Computed values

Task: estimate the r²SCAN result for Y2NiIrZn in Imm2.
Answer: Ir-site V$_{zz}$ -28.1 ×10²¹ V/m², electric field gradient asymmetry η at the iridium nucleus 0.90, size of the Ir NMR quadrupolar coupling C$_Q$ 555 MHz and Ir NQR frequency ν$_{NQR}$ (highest line) 313 MHz

Task: estimate the r²SCAN result for monoclinic PtAuZn$_4$ in C2/m.
Answer: Pt-site V$_{zz}$ 12.9 ×10²¹ V/m², electric field gradient asymmetry η at the platinum nucleus 0.04, Au-site V$_{zz}$ 15.1 ×10²¹ V/m², electric field gradient asymmetry η at the gold nucleus 0.10, size of the Au NMR quadrupolar coupling C$_Q$ 200 MHz and Au NQR frequency ν$_{NQR}$ (highest line) 100 MHz

Q: What does r²SCAN give for tetragonal NbNi$_2$Ir in P4/mmm?
A: The Ir-site V$_{zz}$ is -10.9 ×10²¹ V/m², the electric field gradient asymmetry η at the iridium nucleus is 0.00, the size of the Ir NMR quadrupolar coupling C$_Q$ is 214 MHz and the Ir NQR frequency ν$_{NQR}$ (highest line) is 107 MHz.

Q: What does r²SCAN give for cubic digold sulfide in Pn-3m?
A: The Au-site V$_{zz}$ is -51.6 ×10²¹ V/m², the electric field gradient asymmetry η at the gold nucleus is 0.00, the size of the Au NMR quadrupolar coupling C$_Q$ is 683 MHz and the Au NQR frequency ν$_{NQR}$ (highest line) is 341 MHz.

Q: What does r²SCAN give for cubic BaAgAu$_4$ in F-43m?
A: The Au-site V$_{zz}$ is -25.0 ×10²¹ V/m², the electric field gradient asymmetry η at the gold nucleus is 0.00, the size of the Au NMR quadrupolar coupling C$_Q$ is 331 MHz and the Au NQR frequency ν$_{NQR}$ (highest line) is 165 MHz.

Task: estimate the r2SCAN+rVV10 result for RbSrIrCl6 in P312.
Answer: Ir-site V$_{zz}$ 0.049 ×10²¹ V/m², electric field gradient asymmetry η at the iridium nucleus 0.00, size of the Ir NMR quadrupolar coupling C$_Q$ 0.961 MHz and Ir NQR frequency ν$_{NQR}$ (highest line) 0.480 MHz

Q: What does r²SCAN give for monoclinic Ca$_3$IrSn$_3$ in C2/m?
A: The Ir-site V$_{zz}$ is 15.3 ×10²¹ V/m², the electric field gradient asymmetry η at the iridium nucleus is 0.54, the size of the Ir NMR quadrupolar coupling C$_Q$ is 301 MHz and the Ir NQR frequency ν$_{NQR}$ (highest line) is 158 MHz.

Q: What does r²SCAN give for monoclinic Y$_2$Au$_2$In$_3$ in C2/m?
A: The Au-site V$_{zz}$ is -8.72 ×10²¹ V/m², the electric field gradient asymmetry η at the gold nucleus is 0.90, the size of the Au NMR quadrupolar coupling C$_Q$ is 115 MHz and the Au NQR frequency ν$_{NQR}$ (highest line) is 65.0 MHz.

Q: What does r²SCAN give for SrNiN in P4/mmm?
A: The Sr-site V$_{zz}$ is 15.6 ×10²¹ V/m², the electric field gradient asymmetry η at the strontium nucleus is 0.00, the size of the Sr NMR quadrupolar coupling C$_Q$ is 115 MHz, the Sr NQR frequency ν$_{NQR}$ (highest line) is 19.2 MHz, the Ni-site V$_{zz}$ is -2.52 ×10²¹ V/m² and the electric field gradient asymmetry η at the nickel nucleus is 0.00.

Q: What does r²SCAN give for orthorhombic HfPt$_2$Au in Pmmn?
A: The Au-site V$_{zz}$ is 18.6 ×10²¹ V/m², the electric field gradient asymmetry η at the gold nucleus is 0.20, the size of the Au NMR quadrupolar coupling C$_Q$ is 246 MHz and the Au NQR frequency ν$_{NQR}$ (highest line) is 124 MHz.

Task: estimate the r²SCAN result for monoclinic Ca$_2$AuP in P2$_1$/m.
Answer: Au-site V$_{zz}$ 31.9 ×10²¹ V/m², electric field gradient asymmetry η at the gold nucleus 0.44, size of the Au NMR quadrupolar coupling C$_Q$ 422 MHz and Au NQR frequency ν$_{NQR}$ (highest line) 218 MHz

Q: What does r2SCAN+rVV10 give for orthorhombic Cs$_4$AuI$_3$ in Cmmm?
A: The Au-site V$_{zz}$ is -0.59 ×10²¹ V/m², the electric field gradient asymmetry η at the gold nucleus is 0.85, the size of the Au NMR quadrupolar coupling C$_Q$ is 7.85 MHz and the Au NQR frequency ν$_{NQR}$ (highest line) is 4.37 MHz.